## gaseous Ru(OMe)2, name: dimethoxoruthenium
ωB97M-V//ωB97X-D3(BJ) results
Ru 5s share of the extra electron's orbital in the relaxed anion: 49 %
Ru 4d share of the extra electron's orbital in the relaxed anion: 47 %
root-mean-square radius of the extra electron's orbital in the relaxed anion: 1.8 Å